Calculated properties

formula & case & method & remark & Hubbard U of the defect level, U_eff, with q = -2 as the middle charge state [eV] & Hubbard U of the defect level, U_eff, with q = -3 as the middle charge state [eV] \\
\hline
Si vacancy near the 4H-SiC/nitrided SiO$_{2}$ interface, polar faces & 6.4 Å into the 4H-SiC from interface 2, the C face, (000-1), of 4H-SiC against nitrided SiO2, at a site bonded to 4 C & hybrid DFT (HSE06) & one site in one model; this method missed its lab check & 0.35 & 0.45 \\